[r2SCAN] Al5Cu in P-3m1, point defect Ge_Al (site 3 of 3), sublattice concentration 1/20: density of states within about 0.4 eV of the Fermi level = 0.365 states/eV per atom